Calculated properties

Calculations on TaMo2C3 (P-6m2) with r²SCAN yield an electronic density of states near the Fermi level (within about 0.4 eV) of 0.378 states/eV per atom. With rev-vdW-DF2, we obtain for CdCl2-type nickel dichloride (under biaxial strain of -1% in the (0001) plane) a calculated electronic band gap of 0.80 eV. Experiment gives unstrained NiCl2 (R-3m) a band gap of 4.7 eV. With PET-MAD-S 1.6+D3(BJ) (machine-learned potential), we obtain for HgBe2SeTe2 (Imm2) a minimum optical phonon frequency ω_min at the Γ point (imaginary modes negative) of 36.17 cm-1. With GLLB-SC, we obtain for ordered ZnS0.875Se0.125 (Pm) (+3% strain along the [010] axis, no transverse cell relaxation) a calculated minimum direct band gap of 3.027 eV.